DFT results

compound  symmetry  theory  unit-cell edge length a [Å]  unit-cell parameter c [Å]
HfZrN2  P-6m2  DFT (PBE)  3.171  5.470